DFT results

Na2Li2PtO4 in Cm, no. 8; MACE-MPA-0 (machine-learned potential) (remark: doubtful: the cell and its end members may not have kept one structure); enthalpy of mixing ΔH_mix from the I4/m end members Li4PtO4 and Na4PtO4 37.38 meV per atom